[HISS] 4H-silicon carbide in P63mc, V_C-H_i pair, C(h) site, total magnetization 0 μ_B (q = +3) and 1 μ_B (q = +2), metastable structure at q = +3 (remark: one charge is never the lowest (negative U); such values missed their lab check): vertical PL energy, conduction band electron captured by the defect at q = +3 = 1.71 eV, vertical photoionisation energy for electron release from charge state +2 = 3.21 eV, photon energy of vertical emission on hole capture at charge +2, if radiative = 0.47 eV, vertical hole photoionization energy of the defect in charge state +3 = 1.97 eV